Within r²SCAN+rVV10, HfSSe (space group C2/m) is found to have a ⟨d⟩ from the Hf site to its 6 NNs of 2.606 Å. HfNbVN3 (space group Cm) was studied in r²SCAN, where its ⟨d⟩ from the Hf site to its 6 NNs equals 2.226 Å. BaHfAs2O8 (space group C2/m) was studied in r²SCAN, where its ⟨d⟩ from the Hf site to its 6 NNs equals 2.068 Å.